First-principles data

DD-PBE0 on HSE06 geometries run on GaP (gallium phosphide), Zn-vacancy pair (ZnGa–VP), charge +1, spin 1/2, about C3v symmetry, nucleus: P with 4 Ga at 2.36 Å, 5.8 Å from the atom with the most spin, mean of 3 alike (remark: this charge is never the stable one; the isotropic part lacks core polarization) finished: isotropic ³¹P hyperfine coupling constant = 13.5 MHz, ³¹P anisotropic hyperfine coupling constant b (A∥ = a + 2b) = 3.18 MHz
PBEsol on HSE06 geometries run on InP (indium phosphide), Sn-vacancy pair (SnIn–VP), charge +1, spin 1/2, about Cs symmetry, nucleus: P with 4 In at 2.55 to 2.58 Å, 2.55 Å from the atom with the most spin, mean of 2 alike (remark: this charge is never the stable one; the isotropic part lacks core polarization; in a test radical the isotropic part was over 25% off the all-electron value) finished: isotropic ³¹P hyperfine coupling constant = 79.6 MHz, ³¹P anisotropic hyperfine coupling constant b (A∥ = a + 2b) = 14.1 MHz
DD-PBE0 on HSE06 geometries run on sinoite (disilicon dinitride oxide), C-P pair (CN–PSi), charge +1, spin 1/2, about C1 symmetry, nucleus: P with 1 O at 1.56 Å, 2 N at 1.63 to 1.65 Å and 1 C at 1.73 Å, part of the defect, 1.73 Å from the atom with the most spin (remark: the isotropic part lacks core polarization) finished: isotropic ³¹P hyperfine coupling constant = -86.9 MHz, ³¹P anisotropic hyperfine coupling constant b (A∥ = a + 2b) = 3.98 MHz
DD-PBE0 on HSE06 geometries run on beta-silicon nitride, P-Ti pair (PSi–TiSi), charge -2, spin 1/2, about C1 symmetry, nucleus: P with 3 N at 1.66 to 1.77 Å, part of the defect, 3.25 Å from the atom with the most spin (remark: the isotropic part lacks core polarization) finished: isotropic ³¹P hyperfine coupling constant = 42.5 MHz, ³¹P anisotropic hyperfine coupling constant b (A∥ = a + 2b) = 6.18 MHz